reaction MoHCp(CO)3(g) + 5 H2O(g) → Mo(s) + 8 CO(g) + 8 H2(g) by rev-vdW-DF2 (remark: this method missed its lab check, putting depositions too far uphill) -> ZPE-uncorrected reaction energy (electronic energies only) 10.63 eV, Δ$_{r}$G at 200 °C, p$_{i}$ = 1 bar for every gas 2.43 eV, Δ$_{r}$G at 300 °C, p$_{i}$ = 1 bar for every gas 1.09 eV, Δ$_{r}$G at 400 °C, p$_{i}$ = 1 bar for every gas -0.26 eV